{"formula": "HfRu4Zn2Ge", "sg": "P4/mmm", "xc": "MACE-MPA-0 (machine-learned potential)", "E_form [eV/atom]": -0.29}
{"formula": "ordered Cd0.375Zn0.625S0.75Te0.25", "sg": "No. 156", "xc": "r²SCAN+rVV10+SOC", "E_form [eV/atom]": -0.78}
{"formula": "Co3Ti2Y", "sg": "No. 123", "xc": "DFT (PBEsol)", "E_form [eV/atom]": -0.32}
{"formula": "AuCu3Pd", "sg": "No. 15", "xc": "SG4", "remark": "doubtful: it includes the strain energy of another functional's geometry", "E_form [eV/atom]": -0.10}
{"formula": "Al2B2P3As", "sg": "P3m1", "xc": "RPA@r²SCAN", "E_form [eV/atom]": -0.27}
{"formula": "Ca2CoNPt", "sg": "No. 123", "xc": "PET-OMat-S (machine-learned potential)", "E_form [eV/atom]": -0.71}
{"formula": "Ge2PbSnTi4", "sg": "No. 10", "xc": "DFT (r2SCAN)", "E_form [eV/atom]": -0.30}
{"formula": "OSn2Ti5Zr", "sg": "No. 8", "xc": "DFT (PBEsol)", "E_form [eV/atom]": -0.94}
{"formula": "In4Sb2SeSn", "sg": "No. 39", "xc": "DFT (PBEsol)", "E_form [eV/atom]": -0.11}
{"formula": "AuGaNb", "sg": "No. 187", "xc": "DFT (r2SCAN)", "E_form [eV/atom]": -0.22}
{"formula": "Ta2P2SO", "sg": "P-1", "xc": "DFT (PBEsol)", "E_form [eV/atom]": -1.10}
{"formula": "CoIrMo", "sg": "No. 11", "xc": "DFT (PBEsol)", "E_form [eV/atom]": -0.18}
{"formula": "ordered Ta0.5Nb1.5CoSi2", "sg": "No. 5", "xc": "DFT (r2SCAN)", "E_form [eV/atom]": -0.68}
{"formula": "C2Hf2NV", "sg": "No. 44", "xc": "DFT (r2SCAN)", "E_form [eV/atom]": -1.13}
{"formula": "Co3Fe2Ni2", "sg": "No. 160", "xc": "DFT (PBEsol)", "E_form [eV/atom]": 0.04}
{"formula": "NiSb4Te7", "sg": "No. 164", "xc": "vdW-DF-cx", "remark": "doubtful: it includes the strain energy of another functional's geometry", "E_form [eV/atom]": -0.05}
{"formula": "CuGaPt2", "sg": "No. 123", "xc": "WC", "E_form [eV/atom]": -0.47}
{"formula": "AlNiSn", "sg": "No. 216", "xc": "rSCAN", "remark": "doubtful: it includes the strain energy of another functional's geometry", "E_form [eV/atom]": -0.35}
{"formula": "TaVNi8", "sg": "Pmmm", "xc": "DFT (PBEsol)", "E_form [eV/atom]": -0.12}
{"formula": "LaMn2Al5", "sg": "I4/mmm", "xc": "DFT (PBEsol)", "E_form [eV/atom]": -0.21}
{"formula": "Ag2SbY", "sg": "No. 194", "xc": "hybrid DFT (HSE06)", "remark": "doubtful: it includes the strain energy of another functional's geometry", "E_form [eV/atom]": -0.49}
{"formula": "Ga3SSe2", "sg": "No. 156", "xc": "SG4", "remark": "doubtful: it includes the strain energy of another functional's geometry", "E_form [eV/atom]": -0.55}
{"formula": "zinc-blende HgSe", "sg": "F-43m", "xc": "SCAN", "remark": "doubtful: it includes the strain energy of another functional's geometry", "E_form [eV/atom]": -0.22, "experimental value": "formation enthalpy = -0.224 eV/atom"}
{"formula": "AgFeIr2", "sg": "No. 225", "xc": "hybrid DFT (HSE06)", "remark": "doubtful: it includes the strain energy of another functional's geometry", "E_form [eV/atom]": 0.30}
{"formula": "Na2SnCl4", "sg": "Cmmm", "xc": "DFT (r2SCAN)", "E_form [eV/atom]": -1.64}
{"formula": "Y2Re2CSi2", "sg": "C2/m", "xc": "DFT (PBEsol)", "E_form [eV/atom]": -0.67}
{"formula": "Ni4Si3V", "sg": "No. 35", "xc": "DFT (PBEsol)", "E_form [eV/atom]": -0.41}
{"formula": "AgLi8", "sg": "No. 139", "xc": "r²SCAN-L", "E_form [eV/atom]": -0.06}
{"formula": "AgC2CuN2O2", "sg": "No. 2", "case": "P-1 ordered phase, 100% dissimilar pairs", "xc": "mBEEF", "remark": "doubtful: it includes the strain energy of another functional's geometry", "E_form [eV/atom]": 0.31}
{"formula": "Cd6STe5", "sg": "No. 156", "xc": "PET-MAD-S 1.6 (machine-learned potential)", "E_form [eV/atom]": -0.60}
{"formula": "Al2LaSnZn", "sg": "No. 107", "xc": "optB86b-vdW", "remark": "doubtful: it includes the strain energy of another functional's geometry", "E_form [eV/atom]": -0.40}
{"formula": "Ba2GeS2Se2", "sg": "No. 11", "xc": "DFT (PBEsol)", "E_form [eV/atom]": -1.43}